Calculated properties

TASK run on O_C + H near the 4H-SiC/SiO2 interface (polar faces), depth 4.2 Å in the 4H-SiC, SiO2 on Si-face (0001), interface 1 (remark: one site in one model; one charge is only metastable; the same calculation in HSE06 missed its lab check) finished: trap energy ET − EV for the +3/+1 transition, with EV of 4H-SiC = -0.10 eV, trap energy ET − EV for the +2/+1 transition, with EV of 4H-SiC = -1.35 eV